Au3Cd(111) (#221), 7.3 Å film
functional: GGA-PBE
work function: 4.80 eV

ZrNbCN (#160), substitutional S on the N site, 25% S
functional: r²SCAN+rVV10
density of states within about 0.4 eV of the Fermi level: 0.224 states/eV per atom

W3Ge2Si4(001) (#12), 13.5 Å film
functional: rSCAN
remark: doubtful: it includes the strain energy of another functional's geometry
surface energy: 2.76 J/m²

In2CTe (R3m), (11-20) surface, 3.9 Å film
functional: DFT-LDA
remark: doubtful: it includes the strain energy of another functional's geometry
surface energy: 0.56 J/m²

3R-gallium selenide, neutral Se vacancy (site 2 of 2), 52-atom cell, Se-rich
functional: PBE+D4
formation energy: 2.73 eV

TaMo4(010) (#69), 9.1 Å film
functional: DFT-LDA
work function: 4.85 eV

ThOs2Si2 (I4/mmm), Ru substituting for Os, 1 in 10
functional: GGA-PBEsol
density of states within about 0.4 eV of the Fermi level: 0.492 states/eV per atom

K4PtNi (#166)
functional: GGA-PBEsol
largest spin moment on one atom: 0.110 μB

SnPtS4 (#10), sheet, 2 layers
functional: DFT-LDA
computed smallest direct gap: 1.284 eV

Ta2NbN3 (#155)
functional: AM05
energy of mixing from TaN and NbN in the P-6m2 structure: -2.354 meV/atom

Fe2Ni2AuCu (Pm)
functional: r²SCAN+rVV10
density of states within about 0.4 eV of the Fermi level: 0.778 states/eV per atom
spin polarisation near the Fermi level: -62.07 %
largest spin moment on one atom: 3.049 μB

Cd3HgZnTe5(11-20) (#160), 6.9 Å film
functional: GGA-PBE
ionization potential: 5.22 eV

ordered InTe0.5Se0.5 (#160)
functional: MACE-MPA-0+D3(BJ) (machine-learned potential)
shear modulus (Hill average): 10.92 GPa
Young's modulus (Hill average): 27.93 GPa
elastic constant C11: 49.68 GPa
elastic constant C12: 17.65 GPa
elastic constant C13: 9.43 GPa
elastic constant C33: 27.58 GPa

hexagonal cesium cadmium bromide(10-10), 6.6 Å film
functional: PET-MAD-S 1.6 (machine-learned potential)
surface energy: 0.12 J/m²

InGaAl4N6 (Cm)
functional: PBE+D3(BJ)
remark: doubtful: it includes the strain energy of another functional's geometry
energy of mixing from GaAl2N3 and InAl2N3 in the Cmc21 structure: 9.744 meV/atom

Ge2SSe (Pmn21), neutral Ge-on-Se antisite, 32-atom cell, from the pure elements
functional: MACE-MPA-0 (machine-learned potential)
remark: doubtful: it includes the strain energy of another functional's geometry
formation energy: 1.69 eV

tantalum arsenide, (100) film, about 9 Å thick, with Si for the outermost As
functional: SCAN
work function: 4.72 eV

γ-InSe (R3m), sheet, 3 layers
functional: vdW-DF-cx
ionization potential: 5.49 eV

LaLuS3(100) (#11), 13.7 Å film
functional: GGA-PBE
ionization potential: 5.57 eV

CrSiTe3 (R-3), P substituting for Te, 1 in 18
functional: DFT-LDA
net spin moment of the cell: 17.03 μB
largest spin moment on one atom: 3.451 μB

BiSbTe3 (#11), sheet, 1 layer
functional: PET-OMAD-S+D3(BJ) (machine-learned potential)
cleavage energy: 0.75 J/m²

HfPtBi(110) (#107), 9.7 Å film
functional: WC
computed band gap: 0.00 eV

ordered Ge0.5Si0.5O2(100) (#65), 12.1 Å film
functional: PBE+D3(BJ)
ionization potential: 8.02 eV

SnGe2N4 (#11)
functional: SevenNet-l3i5 (machine-learned potential)
bulk modulus: 146 GPa